formula, space group, case, theory, result
BaSc2TiO6, R32, -, HSEsol, calculated band gap Eg 3.35 eV
LaGdO3, P3m1, -, HSE06, maximum local spin moment 6.850 μ_B
ZnLa2P2Te, P-6m2, -0.75% biaxial strain in the (0001) plane, PET-MAD-S 1.6 (machine-learned potential), average volume per atom 33.4 Å³/atom
Al4P2AsSb, Pmm2, "+1.5% uniaxial strain along [100], other dimensions held", PBE, frequency of the lowest Γ-point optical mode (negative values denote imaginary frequencies) 72.74 cm⁻¹
HgZn2Sn, F-43m, at 3 GPa, PBE, mean Fermi speed 11.76 10⁵ m/s
Al4Ga4P5As3, Cm, -, PBE+D4, harmonic mean of the directional hole effective masses 0.228 m0
KCdSb, P4/nmm, +2% biaxial strain in the (001) plane, PBEsol, average volume per atom 31.9 Å³/atom
Al3PAs2, P3m1, -, LDA, harmonic mean of the directional hole effective masses 0.250 m0
GeS, Fm-3m, on the lattice of GeSe, r2SCAN, average distance from each atom to its closest neighbor 2.808 Å; mean distance between the sulfur site and the 6 closest atoms 2.808 Å
GaPSe4, I-4, -3.6% biaxial strain in the (001) plane, HSE06@PBE, calculated band gap Eg 2.25 eV
TiVSi4, Amm2, "+2.4% biaxial strain in the (010) plane, other dimensions held", SevenNet-l3i5 (machine-learned potential), elastic strain energy 15.26 meV/atom; mean in-plane stress (negative in compression) 7.160 GPa
BaSrZr2O6, P4/mmm, +1.5% biaxial strain in the (001) plane, PET-MAD-S 1.6 (machine-learned potential), average volume per atom 14.9 Å³/atom